According to r²SCAN, Bi4O4S3 (Amm2, #38) has an average volume per atom of 18.7 Å³/atom. At the SevenNet-l3i5 (machine-learned potential) level, Ni2YZn (R-3m, #166) (remark: without LO-TO splitting) shows an ω_max(Γ) of 250 cm-1. At the GGA-PBEsol level, As2BaCaSr (Cmc21, #36) (remark: doubtful) shows a mean high-frequency relative permittivity of 8.359, a lattice thermal conductivity (κ_xx + κ_yy + κ_zz)/3 at 300 K of 1.104 W/mK, a mean phonon thermal conductivity κ_ph at 300 K, excluding phonon-isotope scattering of 1.109 W/mK and a polarization-averaged long-wavelength refractive index of 2.891. At the DD-RSH-CAM level, Mg2SnSiN4 (I-42m) (at 2 GPa) shows a theoretical smallest direct gap of 3.929 eV.